{"compound": "gold(III) oxide", "space_group": "Fdd2", "system": "(010) surface, 9.6 Å thick", "method": "GGA-PBE", "computed E_gap [eV]": 0.27}
{"compound": "TiNbCN", "space_group": "R3m", "system": "(112̄0) surface, 6.1 Å thick", "method": "SevenNet-0 (machine-learned potential)", "surface energy σ [J/m2]": 2.43}
{"compound": "SnSSe", "space_group": "Imma", "system": "(110) surface, 10.6 Å thick", "method": "HSE06@PBE", "electron affinity (EA) [eV]": 5.02}
{"compound": "Cd₃S₂Se", "space_group": "P3m1", "system": "cadmium-site aluminum (AlCd) (site 5 of 6), 1 of 18 replaced", "method": "GGA-PBE", "substitution energy E_sub [eV]": 0.17}